DFT results

Task: estimate the r2SCAN result for a Ge dangling bond back-bonded to three Ge atoms near the GeO$_2$/Ge(001) interface (0.9 Å into the Ge from interface 1, total charge 0, reaction: Ge• + HCl → Ge-Cl + H) (remark: one path at one site in one model; an end point may not be fully relaxed; may include a change elsewhere in the stack; not checked against measurements).
Answer: formation energy of the initial state from the neutral dangling bond and gas-phase HCl 0.39 eV, E$_{TS}$ − E(DB⁰) − E(HCl, gas) 1.87 eV, energy change from the isolated neutral dangling bond and gaseous HCl to the final state 1.62 eV and asymptotic reaction energy (separated reactants to separated products) 1.70 eV

Task: estimate the RPBE result for an ordered substitutional alloy with Zn occupying 1/16 of the Cu sites in Cu [Fm$\bar{3}$m] (neutral Cu$_{15}$Zn cell of space group Im-3m, uniaxial tension along [110], other stress components relaxed) (remark: not checked against measurements; earlier instabilities weren't tested).
Answer: tensile σ$_{ideal}$ (first true-stress peak) 4.25 GPa, engineering strain at the peak of the tensile stress–strain curve 7.5 % and relative change in theoretical tensile strength σ$_{th}$ vs. the pure host -4.1 %

Q: What does transition-state theory on HSE06-D3(BJ)//r2SCAN+rVV10 with a ωB97M-V cluster correction give for the etch step (*N)2(*NH)SiF + FNO(g) → (*N)2SiF2 + *NH(NO) (FNO breaking the Si-N back bond (to *NH)) on β-Si$_3$N$_4$(0001) at surface densities of 6.0 F nm⁻² and 6.0 NH nm⁻² (computational cell spanning 1.50 nm² in the surface plane) (remark: r2SCAN+rVV10 missed its lab check on barriers; a lower path may exist; this method's largest rise lies between other states)?
A: The log₁₀[r(1 Torr, 25 °C)/s⁻¹] for reaction from the gas phase (r per free site) is -17.1, the log₁₀[r(1 Torr, 250 °C)/s⁻¹] for reaction from the gas phase (r per free site) is -9.7, the log₁₀[r(1 Torr, 600 °C)/s⁻¹] for reaction from the gas phase (r per free site) is -5.6, the common logarithm of the rate coefficient in s⁻¹ for crossing the barrier from the adsorbed state at 25 °C is -10.3, the common logarithm of the rate coefficient in s⁻¹ for crossing the barrier from the adsorbed state at 250 °C is -1.5 and the common logarithm of the rate coefficient in s⁻¹ for crossing the barrier from the adsorbed state at 600 °C is 3.1.

Q: What does r2SCAN on r2SCAN+rVV10 geometries give for reacted MoCl5 (turned into Cl5HMoO (with OH from the slab, with no bond to the surface)) on hydroxylated α-Al$_2$O$_3$(0001) termination with 15.3 μ-OH/nm² (θ = 0.73 nm⁻²) (remark: other products may be lower)?
A: The change in vacuum level on adsorption (after minus before) is 1.86 eV.

Q: What does r2SCAN+rVV10 with HSE06 band edges give for an interstitial Mn atom in alpha-As$_2$Te$_3$ [C2/m] (remark: a lower state may be missing; this method missed its lab check on levels)?
A: The ZPL (h⁺ capture at q = 0) is 0.47 eV.

Task: estimate the r2SCAN result for the Zn–vacancy complex ($\mathrm{Zn_{Ga}}$–$\mathrm{Va_{Ga}}$) in wurtzite GaN (spin magnetic moments of 3 and 2 μB in charge states -1 and -2, respectively) (remark: the spin is unsure; the pair isn't bound at some charges; from an extrapolated curve; such barriers missed their lab check, and real ones can be far lower).
Answer: height of the crossing point above the initial-state minimum in the configuration coordinate diagram, electron capture at q = -1 0.35 eV and E$_b$,p (classical, CC diagram, q = -2 before capture) 0.69 eV

Task: estimate the r2SCAN molecular dynamics result for one impact of a neutral 25 eV Ar atom on clean W(110) dosed with 7.1 Cl atoms per nm² (normal incidence aimed 1.48 Å from Cl and 0.57 Å from W, the first 1.9 Å above the top and the second at the top, slab at 0 K, host's highest atom as depth zero with negative values above it) (remark: one trajectory, not a mean).
Answer: kinetic energy of the target slab 44 fs into the simulation 6.87 eV, kinetic energy of the target slab 70.7 fs into the simulation 12.78 eV, kinetic energy of the target slab 95.7 fs into the simulation 9.68 eV, kinetic energy of the target slab 119.5 fs into the simulation 8.00 eV, kinetic energy of the target slab 143.2 fs into the simulation 6.16 eV and kinetic energy of the target slab 186 fs into the simulation 7.64 eV

Task: estimate the transition-state theory on PBEsol with r2SCAN+rVV10's prefactor result for a single Cr adatom on Ag(100) (remark: the same calculation in r2SCAN+rVV10 missed its lab check on barriers; the prefactor is assumed, and may be tenfold off).
Answer: site-exchange rate per path with a top-layer atom, 25 °C 24 s⁻¹, site-exchange rate per path with a top-layer atom, 100 °C 4200 s⁻¹, site-exchange rate per path with a top-layer atom, 250 °C 1.5e+06 s⁻¹ and site-exchange rate per path with a top-layer atom, 400 °C 3.9e+07 s⁻¹

Task: estimate the r2SCAN result for the W–vacancy complex ($\mathrm{W_{In}}$–$\mathrm{Va_{Zn}}$) in ZnGaInO$_4$ [P2/m] (with an ordered cation distribution, In sublattice site surrounded by 6 O at 2.19 Å on average, net spin moment 0 μB when the charge is +1 and 1 μB when it is 0) (remark: one charge would lose its carrier to a band; such barriers missed their lab check, and real ones can be far lower).
Answer: height of the crossing point above the initial-state minimum in the configuration coordinate diagram, electron capture at q = +1 0.30 eV and E$_b$,p (classical, CC diagram, q = 0 before capture) 0.48 eV

Q: What does LAK on r2SCAN geometries give for an O atom (bonded to 2 In and 2 Zn; 2.54 Å from the defect) at an O vacancy with one H 3.4 Å away (charge -1; as H on metal; the missing O was bonded to 3 In and 1 Zn; the metals nearest to the vacant site are In at 1.7 Å, In at 2.0 Å, In at 2.4 Å, In at 2.5 Å and Zn at 3.7 Å) in amorphous In-Zn oxide (In:Zn = 5:1) (remark: such values missed their lab check; a learned potential made the glass; the structure isn't a minimum in HSE06; it may ionize in a larger cell; metals trap two of the electrons, and in HSE06 such forms are almost never as stable as charge +1)?
A: The C_Q(¹⁷O) is -1.58 MHz.

Q: What does optB88-vdW//rev-vdW-DF2 give for the reaction Ni(CH3C(CH2)CH3)Cl* → NiCl* + CH3C(CH2)CH3* on Al-terminated Ni2Al3(10-11) (remark: this method puts whole depositions too far uphill)?
A: The reaction energy for separately adsorbed reactants and products is -0.47 eV.

Task: estimate the r2SCAN result for interstitial H near the interface of SiO2 on GaN(1-100) (1.3 Å into the GaN from interface 2, bonded to 1 N at charge +1, bonded to 3 Ga at charge -1, Fermi level at the VBM of GaN, against H2 molecules) (remark: one site in one model; not checked against measurements).
Answer: defect formation energy in charge state +1 -0.51 eV

Q: What does HSE06 on r2SCAN geometries give for an O atom (neighbours Ga at 1.89 Å (which has 4 O), Zn at 2.00 Å (4 O), In at 2.10 Å (5 O), Ga at 2.20 Å (3 O); 3.98 Å from the defect) at an O vacancy holding one H (charge 0; as H on metal; the missing O was bonded to 1 In, 1 Ga and 1 Zn; nearest metals In at 2.0 Å, Zn at 2.2 Å, Ga at 2.4 Å, Zn at 3.1 Å and Zn at 3.2 Å) in amorphous mixed oxide of indium, gallium and zinc in the atomic proportions 1:1:2 (remark: a learned potential made the glass; it may ionize in a larger cell; this form is never the stable one in HSE06)?
A: The integrated s spin density within the atom's PAW sphere is 0.007 electrons and the on-site p spin magnetisation within the PAW radius is 0.032 electrons.

Q: What does LDA on r2SCAN+rVV10 geometries give for a polar Pca2_1 Hf$_{0.5}$Zr$_{0.5}$O$_2$(001) slab between two RuAl(110) electrodes held at the same potential (8 cation planes thick, ordered alloy, CsCl-type RuAl strained to fit the film, abrupt single-domain model, polarization counted from cubic fluorite, with 1 O removed for each outermost cation at its top interface, polarized away from the top interface) (remark: not checked against measurements; includes any change in the interface's reconstruction)?
A: The energy relative to the stoichiometric interface (O$_2$ reference at 0 K, uncorrected) is 4.09 eV per O removed.

Q: What does r2SCAN give for a S-for-O substitution in ZrHfO$_4$ [Pc] (O site, 2 Hf + 2 Zr neighbours at a mean 2.19 Å, net moment 1 μB at charge +5 and 0 μB at charge +4, metastable form at charge +5) (remark: it has rearranged away from the named sites; one charge is never the lowest (negative U); an unsure charge correction; one charge would lose its carrier to a band; a lower structure may be missing; from an extrapolated curve; such values missed their lab check)?
A: The lattice relaxation energy in charge state +5, starting from the relaxed structure of charge state +4 is 0.62 eV and the Huang–Rhys factor in charge state +5, starting from the geometry of charge state +4 is 16.

Task: estimate the r2SCAN-D4//ωB97X-D3(BJ) result for the metathesis reaction TiHI$_3$ + BH$_3$ → TiH$_2$I$_2$ + BH$_2$I in the gas phase (remark: not checked against measurements).
Answer: 298 K reaction enthalpy 122.5 kJ/mol

Q: What does r2SCAN+rVV10 give for a shorted capacitor of polar (Pca21) Hf0.5Zr0.5O2 (111) between Rh(111) electrodes (6 cation planes thick, ordered alloy, fcc Rh strained to fit the film, abrupt single-domain model, polarization counted from cubic fluorite, with 1/2 O added and 1/2 H added for each outermost cation at its top interface) (remark: not checked against measurements; such voltages were far off in lab checks, mostly with the wrong sign)?
A: The built-in voltage (Φ$_{Bn}$,top − Φ$_{Bn}$,bottom)/q at D = 0 is 0.21 V.

Q: What does PBEsol ΔSCF on r2SCAN+rVV10 geometries give for a Cl atom (in ClH2Si; bonded to Si; accepting 2 H bonds from O) of reacted SiH2Cl2 (split into ClH2Si (on O) and Cl (with no bond to the surface)) on AlN(0001), with OH on three in four of the top Al atoms and H2O on the rest (coverage 1.00 per nm²) (remark: not checked against measurements; the slab has an unscreened polarization field; the surface is metastable, as it has a lower form; other products may be lower)?
A: The ΔBE(Cl 2p3/2) vs. Cl bonded to Si in SiH$_2$Cl$_2$(g) is -2.11 eV.

Task: estimate the r2SCAN result for a Zn atom (bonded to 4 O; 3.85 Å from the defect) at an O vacancy (charge 0; the missing O was bonded to 4 In; nearest metals In at 1.7 Å, In at 2.4 Å, In at 2.5 Å, In at 2.8 Å and Zn at 3.7 Å) in amorphous indium-zinc oxide (2:1 In:Zn) (remark: such values missed their lab check; a learned potential made the glass; includes a lasting rearrangement of the glass).
Answer: ⁶⁷Zn quadrupole coupling C_Q (eQV_zz/h) -14.1 MHz and quadrupolar asymmetry parameter η$_Q$ 0.60

Task: estimate the PBEsol + non-self-consistent spin-orbit coupling on rescaled r2SCAN geometries result for a freestanding (0001) thin film (t = 1.3 nm) of TaN [P$\bar{6}$m2] (9 atomic layers thick, Ta-terminated top and bottom, top side covered with 6.7 ordered F adatoms per nm², current in the [11$\bar{2}$0] direction at 300 K) (remark: not checked against measurements; a slightly lower magnetic state may exist).
Answer: ballistic conductance per unit width for a Fermi level shift of -0.2 eV 5.83 G₀/nm, ballistic conductance per unit width for a Fermi level shift of -0.1 eV 5.29 G₀/nm, ballistic conductance per unit width for a Fermi level shift of +0.1 eV 4.26 G₀/nm and ballistic conductance per unit width for a Fermi level shift of +0.2 eV 3.64 G₀/nm

Task: estimate the transition-state theory on rev-vdW-DF2//r2SCAN+rVV10 result for the etch step CHF3(g) → CHF2 (on 1 As) + F (on 1 Ga) (CHF3 breaking its C-F bond) on bare In0.5Ga0.5As(110) (1.46 nm² cell) (remark: not checked against measurements; the alloy is an ordered stand-in).
Answer: log₁₀[r(1 Torr, 25 °C)/s⁻¹] for reaction from the gas phase (r per free site) -14.3, log₁₀[r(1 Torr, 250 °C)/s⁻¹] for reaction from the gas phase (r per free site) -7.4, log₁₀[r(1 Torr, 600 °C)/s⁻¹] for reaction from the gas phase (r per free site) -3.5, common logarithm of the rate coefficient in s⁻¹ for crossing the barrier from the adsorbed state at 25 °C -7.1 and common logarithm of the rate coefficient in s⁻¹ for crossing the barrier from the adsorbed state at 250 °C 1.0

Task: estimate the r2SCAN result for an O vacancy with added NH near the interface of orthorhombic Hf$_{0.5}$Zr$_{0.5}$O$_2$(100) on amorphous Al$_2$O$_3$ (0.7 Å into the a-Al$_2$O$_3$ from interface 1) (remark: one site in one model; this method missed its lab check).
Answer: length of the N-H bond, charge 0 1.020 Å, ω$_e$ of the N-H stretch, charge state 0 3410 cm⁻¹, anharmonic N-H stretch wavenumber, charge state 0 3246 cm⁻¹, harmonic N-D stretch wavenumber at charge state 0 2491 cm⁻¹ and anharmonic ν(N-D), q = 0 2403 cm⁻¹

Task: estimate the B3LYP-D4/C-PCM result for the second transition state in the aqueous oxidation of the Ge-Ge bond of GeH(GeH3)(OH)-GeH3 (a cluster model of germanium) by H2O2 with HF (3 further explicit waters, etchant at 1 mol/L, its parts already together, multistep oxidation; at this point: Ge-O forms, Ge-Ge breaks, O-O breaks and H transfer).
Answer: Ge(central)–Ge(leaving) bond length 2.546 Å and magnitude of the imaginary frequency ν‡ 508 cm⁻¹

Q: What does B3LYP-D4/C-PCM with 12 explicit outer waters give for [Sn(C$_2$H$_4$NO$_2$)(OH)$_4$]- in aqueous media (octahedral, singlet, ligand bound by 1 amine N and 1 carboxyl O; ligand, in any protonation state: glycinate)?
A: The Sn–O(ligand carboxyl) bond distance (mean) is 2.154 Å, the average Sn–N(amine) bond length is 2.229 Å, the Sn–O(H) bond length (avg.) is 2.067 Å, the number of H-bonds donated by the solute to the outer waters is 4 and the H-bond count with outer waters (solute as acceptor) is 10.

Task: estimate the r2SCAN on HSE06 geometries result for the B–N complex ($\mathrm{B_{Si}}$–$\mathrm{N_{O}}$) in hafnon (HfSiO$_4$) (charge -1, spin 1/2, about Cs symmetry, nucleus: Si with 4 O at 1.62 to 1.63 Å, 4.12 Å from the atom with the most spin) (remark: the isotropic part lacks core polarization).
Answer: isotropic HFCC of ²⁹Si 1.17 MHz and ²⁹Si anisotropic hyperfine parameter b (with A∥ = a + 2b) -0.20 MHz

Task: estimate the dielectric-dependent range-separated hybrid r2SCAN result for K adsorbed on free-standing single-layer GaSe (remark: a shallow level, mostly set by the cell's size; depends on the cell's size; one charge is never the lowest (negative U); such values missed their lab check).
Answer: trap level E$_t$ − E$_v$ (0/+) 2.99 eV, trap depth E$_c$ − E$_t$ (0/+) 0.74 eV and (+1/0) charge transition level relative to the vacuum level -3.80 eV

Q: What does RPBE give for an isolated Rh adatom on Rh(111) with 0.25 ML S (remark: the same calculation in r2SCAN+rVV10 missed its lab check on metal adatoms; the added element's arrangement is assumed)?
A: The adsorption energy referenced to the isolated gas-phase atom (negative if bound) is -4.161 eV.

Q: What does r2SCAN on r2SCAN+rVV10 geometries give for a surface O atom (bonded to 2 Hf, and to C of the adsorbate; 2.3 Å below the adsorbate-free surface's top heavy atom) beside intact adsorbed CF2 on amorphous HfO2 with 6.7 OH per nm² (coverage 0.84 per nm²) (remark: one small patch, and a learned potential made the glass; partly dissociated, with a bond stretched by over 18%; at best metastable, as a reacted form is lower; a bond of the surface opens)?
A: The atoms-in-molecules (AIM) charge on O in the ground state is -1.30 e and the Bader charge on O in the core-hole state, including the charge of the hole is -0.76 e.

Q: What does r2SCAN give for heavily oxygen-doped 3C-SiC (F-43m, doping concentration 1.5×10²¹ cm⁻³, 3.12% C-site substitution) (periodic impurity array (q = 0), undoped r2SCAN latt. params., site sym. 3m, w/o SOC) (remark: the same calculation in HSE06 missed its lab check; another form is close in energy, and other methods may prefer it)?
A: The calculated host band gap change from the same number of free electrons alone (jellium countercharge, no dopant atoms) is -0.027 eV, the optical effective mass of the undoped host with the same number of electrons added in a jellium background is 0.411 m0 and the Drude plasma frequency of the pristine host with the same electron concentration and a uniform compensating background is 3.18 eV.

Q: What does r2SCAN give for a vacancy of O in wurtzite BeO [P63mc] (net spin 0 μB at charge +2 and 1 μB at charge +1)?
A: The ΔQ in the one-dimensional configuration coordinate diagram (+2/+1) is 1.80 amu^½ Å and the largest atom displacement on changing charge state, +2/+1 is 0.37 Å.

Task: estimate the r2SCAN+rVV10 result for a surface Ge atom (bonded to O and 2 Ge, and to F of the adsorbate; 1.7 Å below the adsorbate-free surface's top heavy atom) beside reacted XeF2 (split into Xe (with no bond to the surface) and 2 × F (on Ge)) on Ge(100)-2×1 surface saturated with H–Ge–Ge–OH dimers, all oriented the same way within a row (θ = 0.78 nm⁻²) (remark: other products may be lower).
Answer: bonded Ge–O distance 1.78 Å, minimum Ge–Ge bond length 2.41 Å, d$_{max}$(Ge–Ge) 2.43 Å and distance from surface Ge to the bonded F atom of the adsorbate 1.79 Å

Task: estimate the HISS result for H interstitial in amorphous SnO$_2$ (realization no. 4 of the 156-atom cell, electron chemical potential at the CBM, atomic reference ½H$_2$) (remark: a learned potential made the glass; not checked against measurements).
Answer: lowest defect formation energy over all sites, charge state +1 -1.73 eV and E$_{form}$ at the most stable site (q = -1, hydride only for q = -1) -0.15 eV